Ca2HfGeO6 (space group Fm-3m) | DFT-r2SCAN | computed band gap: 5.22 eV